Simulation summary

| Crystal | System | Theory | Result |
|---|---|---|---|
| Mo((CH3)3CN)2(N(CH3)2)2 adsorbed on Mo/N-terminated β-Mo2N(001) | - | rev-vdW-DF2 | shortest bond from adsorbate Mo to surface Mo 2.77 Å; shortest bond from adsorbate N to surface Mo 2.03 Å; longest C-C bond length within the adsorbate 1.55 Å; longest Mo-N bond length within the adsorbate 2.23 Å; longest C-N bond length within the adsorbate 1.49 Å |
| Mo(N(CH3)2)4 adsorbed on Mo(110) precovered with 11.4 H per nm² | lateral cell area: 1.75 nm² | rev-vdW-DF2 | shortest bond from adsorbate Mo to surface Mo 2.73 Å; shortest bond from adsorbate N to surface Mo 2.21 Å; longest Mo-N bond length within the adsorbate 2.12 Å; longest C-N bond length within the adsorbate 1.48 Å |